Calculated properties

Q: What does DFT-PBEsol give for VNb2CN2 in Amm2?
A: The bulk elastic modulus is 318 GPa.

Task: estimate the PET-OMAD-S+D3(BJ) (machine-learned potential) result for Ag2AlGaO4 in P-6m2 (2 + 2 superlattice).
Answer: bulk elastic modulus 166 GPa

Q: What does DFT-PBEsol give for Ni2CuAl in P4/mmm?
A: The bulk elastic modulus is 189 GPa.

Q: What does PET-MAD-S 1.6 (machine-learned potential) give for W5Ti3 in P-4m2?
A: The bulk elastic modulus is 204 GPa.